Q: What does LDA give for the (001) face of monoclinic hafnia (#14) (10.4 Å film) (remark: doubtful: it includes the strain energy of another functional's geometry)?
A: The surface energy per unit area is 1.99 J/m².

Task: estimate the PBE result for the (11-20) face of ordered PbSe0.5Te0.5 (#166) (6.7 Å film) (remark: doubtful: it includes the strain energy of another functional's geometry).
Answer: surface energy per unit area 0.43 J/m²

Q: What does PET-MAD-S 1.6 (machine-learned potential) give for the (10-10) face of hexagonal palladium silicide (11.2 Å film)?
A: The surface energy per unit area is 1.62 J/m².

Task: estimate the PBEsol result for the (11-20) face of In2CO (#156) (5.6 Å film) (remark: doubtful: it includes the strain energy of another functional's geometry).
Answer: surface energy per unit area 1.15 J/m²

Task: estimate the r2SCAN result for the (110) face of CsRbFCl (#99) (6.3 Å film) (remark: doubtful: it includes the strain energy of another functional's geometry).
Answer: surface energy per unit area 0.11 J/m²

Task: estimate the PBE result for the (010) face of Bi3SbSe3Te3 (#8) (6.3 Å film) (remark: doubtful: it includes the strain energy of another functional's geometry).
Answer: surface energy per unit area 0.39 J/m²

Task: estimate the PBE result for the (11-20) face of LiNbS3 (#161) (6.3 Å film).
Answer: surface energy per unit area 0.25 J/m²

Q: What does revPBE give for the (010) face of Li2AgCl3 (#71) (13.1 Å film) (remark: doubtful: it includes the strain energy of another functional's geometry)?
A: The surface energy per unit area is -0.03 J/m².

Task: estimate the PET-OMat-S (machine-learned potential) result for the (100) surface of SnPb2Se2Te (Immm) (8.7 Å film).
Answer: surface energy per unit area 0.19 J/m²

Q: What does PBEsol give for the (11-20) surface of InGa3AlP5 (R3m) (3.9 Å film)?
A: The surface energy per unit area is 0.66 J/m².

Q: What does revTPSS give for the (11-20) face of MgScGaO4 (#160) (6.6 Å film) (remark: doubtful: it includes the strain energy of another functional's geometry)?
A: The surface energy per unit area is 1.22 J/m².

Task: estimate the LDA result for the (001) face of α-molybdenum disilicide (#139) (15.7 Å film) (remark: doubtful: it includes the strain energy of another functional's geometry).
Answer: surface energy per unit area 2.73 J/m²